Calculated properties

Within HSE06, a W dopant on a Hf site in ferroelectric orthorhombic HfO₂ (charge +1, spin 1/2, about C1 symmetry, nucleus: W with 7 O at 1.93 to 2.20 Å, part of the defect and with the most spin) (remark: transition-metal guests' couplings missed their lab check; the electron may be partly the host's own; the orbital term is left out, and may be large; the isotropic part lacks core polarization; in a test radical the isotropic part was over 25% off the all-electron value) is found to have a ¹⁸³W anisotropic HFCC (A∥ − A_iso)/2 of -33.9 MHz.
Within LAK on r2SCAN geometries, an O atom (neighbours Ga at 1.87 Å (which has 5 O), Zn at 1.93 Å (4 O), Zn at 2.10 Å (4 O); 2.51 Å from the defect) at an O vacancy holding two H (charge +1; as two H on metals; the missing O was bonded to 2 Ga and 1 Zn; nearest metals Ga at 1.8 Å, Ga at 2.2 Å, Zn at 2.3 Å, Ga at 2.9 Å and Ga at 3.2 Å) in amorphous ternary oxide containing gallium and zinc in a mole ratio of 5 to 1 (remark: a learned potential made the glass; the structure isn't a minimum in HSE06; this form is never the stable one in HSE06) is found to have a ¹⁷O isotropic hfcc of -16.8 MHz, a ¹⁷O hyperfine tensor eigenvalue closest to zero of -5.2 MHz, an intermediate-magnitude principal component of the oxygen-17 hyperfine interaction of -5.3 MHz and a largest-magnitude ¹⁷O A-tensor principal component of -40.0 MHz.
the bond-breaking step Si₂H₆* → SiH₃SiH₂* + H* on fluorine-precovered rhodium (111), 11.9 F nm⁻² (cell cross-section 1.01 nm^2) was studied in rev-vdW-DF2 (remark: the saddle has no imaginary mode on a rigid slab; a reactant or product has no intact minimum), where its breaking Si-H bond distance at the TS equals 2.33 Å, its q_Bader(ads) at the TS equals 0.86 e and its ZPE difference between transition state and initial state equals -0.05 eV.
The band of the bend of OH bonded to Si (mixed with the Si-O stretch of OH bonded to Si; one mode per cell) at the reacting site after the step O-HfCl3* + H2S → O-HfCl2(SH)* + HCl (earlier: HfCl4 binds at O-H and loses Cl as HCl) on hydroxylated α-cristobalite SiO₂(101) (single silanols, 4.9 OH/nm²) (supercell cross-section 1.6 nm²) was studied in rev-vdW-DF2 (remark: not checked against measurements; the product may have lower forms), where its surface-normal component of the infrared intensity per cell equals 9.9 km/mol.